DFT results

With r2SCAN, we obtain for Ga for Ge in plane 5 (site 8, with 1 Ge and 3 Si as neighbours) at a contact of amorphous Ti0.50(Si,Ge)0.50 on Si0.5Ge0.5, wide sample 3 an added volume ΔV from the dopant of -0.644 Å^3, an energy change remaining after removal of the dopant of 0.00062 eV and a magnitude of the irreversible volume change left after dopant removal of 0.39 Å^3.

Calculations on P substituting for Si in atomic plane 4 of the interface between amorphous Ti0.62(Si,Ge)0.38 and Si0.5Ge0.5 (site 1, coordinated by 2 Ge and 2 Si, sample 1) with r2SCAN yield an added volume ΔV from the dopant of -0.499 Å^3, an energy change remaining after removal of the dopant of 9e-05 eV and a magnitude of the irreversible volume change left after dopant removal of 0.023 Å^3.

Calculations on substitutional Se on Si site 3 (4 Ti and 2 Si neighbors) in layer 1 of the a-Ti0.50Si0.50/Si interface (sample 14) with r2SCAN yield an added volume ΔV from the dopant of 3.44 Å^3, an energy change remaining after removal of the dopant of 0.00078 eV and a magnitude of the irreversible volume change left after dopant removal of 0.21 Å^3.

Calculations on the indium impurity occupying silicon site 1 in plane 3, surrounded by 4 Si, at an amorphous Pt0.50Si0.50 contact on silicon (sample 3) with r2SCAN yield an added volume ΔV from the dopant of 6.62 Å^3, an energy change remaining after removal of the dopant of 0.0028 eV and a magnitude of the irreversible volume change left after dopant removal of 0.33 Å^3.

With r2SCAN, we obtain for substitutional Ga on Si site 4 (4 Ti and 4 Si neighbors) in layer 1 of the a-Ti0.50Si0.50/Si interface (sample 3) an added volume ΔV from the dopant of 2.14 Å^3, an energy change remaining after removal of the dopant of 0.0020 eV and a magnitude of the irreversible volume change left after dopant removal of 0.14 Å^3.

With r2SCAN, we obtain for a-Ti0.33(Si,Ge)0.67/Si0.5Ge0.5 contact sample 4 with Al incorporated on Ge site 4 (layer 2, neighbouring atoms: 1 Ti, 3 Ge, 1 Si) an added volume ΔV from the dopant of -0.529 Å^3, an energy change remaining after removal of the dopant of 0.00075 eV and a magnitude of the irreversible volume change left after dopant removal of 0.23 Å^3.

With r2SCAN, we obtain for wide sample 6 of an amorphous Ti0.50(Si,Ge)0.50 contact to Si0.5Ge0.5 with S-for-Si substitution at film site 1 (coordination: 3 Ge, 1 Si) an added volume ΔV from the dopant of 6.61 Å^3, an energy change remaining after removal of the dopant of 0.00036 eV and a magnitude of the irreversible volume change left after dopant removal of 0.22 Å^3.

With r2SCAN, we obtain for Sn_i in the a-Ti0.50Si0.50 layer of a contact to Si (site 1, coordination 1 Ti + 8 Si, sample 1) an added volume ΔV from the dopant of 16.7 Å^3, an energy change remaining after removal of the dopant of 0.00057 eV and a magnitude of the irreversible volume change left after dopant removal of 0.11 Å^3.

With r2SCAN, we obtain for the antimony impurity occupying silicon site 1 in plane 4, surrounded by 4 Si, at an amorphous Pt0.50Si0.50 contact on silicon (sample 1) an added volume ΔV from the dopant of 7.93 Å^3, an energy change remaining after removal of the dopant of 0.00061 eV and a magnitude of the irreversible volume change left after dopant removal of 0.21 Å^3.

With r2SCAN, we obtain for Se substituting for Si in atomic plane 4 of the interface between amorphous Ti0.33(Si,Ge)0.67 and Si0.5Ge0.5 (site 1, coordinated by 1 Ge and 3 Si, sample 4) an added volume ΔV from the dopant of 9.28 Å^3, an energy change remaining after removal of the dopant of 0.00089 eV and a magnitude of the irreversible volume change left after dopant removal of 0.16 Å^3.

With r2SCAN, we obtain for Se_i in the a-Hf0.50Si0.50 layer of a contact to Si (site 3, coordination 2 Hf + 5 Si, sample 4) an added volume ΔV from the dopant of 13.5 Å^3, an energy change remaining after removal of the dopant of 0.00051 eV and a magnitude of the irreversible volume change left after dopant removal of 0.33 Å^3.

With r2SCAN, we obtain for the boron impurity occupying silicon site 3 in plane 4, surrounded by 4 Si, at an amorphous Ti0.50Si0.50 contact on silicon (sample 6) an added volume ΔV from the dopant of -11.3 Å^3, an energy change remaining after removal of the dopant of 0.00085 eV and a magnitude of the irreversible volume change left after dopant removal of 0.0076 Å^3.